First-principles data

V_O defect in the interface region of a-HfO2 on a-In2O3, 2.0 Å into the amorphous HfO2 from interface 1, total charge +2, reaction: H in the O vacancy + H on a nearby anion → the vacancy + H2 / r2SCAN + harmonic transition-state theory (remark: one path at one site in one model; the H2 is bound to the site; only H's modes are counted, with one too many at the saddle; no tunnelling; not checked against measurements) / forward H/D kinetic isotope effect at 125 °C 1.9 / forward H/D kinetic isotope effect at 400 °C 1.4
InGaZnO4 [P2/m], Hf on In's site next to interstitial O, Ga and Zn ordered in rows, charge +1, on the In site with 6 O at 2.17 to 2.23 Å and the O site with 1 Ga at 1.94 Å and 3 In at 2.21 to 2.23 Å, atom: Hf with 7 O at 2.07 to 2.35 Å, part of the defect / r2SCAN ΔSCF (remark: such values missed their lab check, which had only other elements; the frozen core may make Hf's shifts 10 to 20% too large) / Hf 4f core-level binding energy shift relative to substitutional Hf on the Ga site in charge state +1 0.23 eV / initial-state contribution to the Hf 4f core-level shift relative to substitutional Hf on the Ga site in charge state +1 0.32 eV / final-state relaxation contribution to the Hf 4f BE shift (reference: Hf on the Ga sublattice at charge +1) -0.09 eV